## CdMg3ZnS2Te3 (Cm), -2.4% biaxial strain in the (001) plane
DFT-HSE06 results
calculated minimum vertical band gap: 2.167 eV

## Se3TeV2 (P-3m1, no. 164)
r2SCAN+D3(BJ) results
magnetization M: 0.39 μB per atom

## AlNaSe2 (C2/c, no. 15)
DFT-PBEsol results
enthalpy of formation: -1.01 eV per atom

## BO3Tl3 (P6_3/m, no. 176)
MACE-MPA-0+D3(BJ) (machine-learned potential) results
enthalpy of formation: -1.47 eV per atom

## ClHSZr (R3m, no. 160), -2.4% uniaxial strain along [1-100]
r2SCAN+D3(BJ) results
average lateral strain: 0.500 %

## GeO4Rh (Cmmm, no. 65)
DFT (LDA) results
remark: without LO-TO splitting
ω_max(Γ): 819 cm⁻¹

## stannite Cu2HgSiTe4 (I-42m), +3% biaxial strain in the (110) plane, other dimensions held
PET-MAD-S 1.6+D3(BJ) (machine-learned potential) results
elastic strain energy: 19.14 meV per atom
average in-plane stress (σ_xx + σ_yy)/2 (tensile > 0): 3.411 GPa

## β-MoB2 (R-3m)
WC results
electronic DOS in a window of about ±0.2 eV centered on the Fermi energy: 0.315 states/eV per atom